C54 titanium digermanide; HSE; D(E) averaged from about 0.2 eV below to about 0.2 eV above EF 0.262 states/eV per atom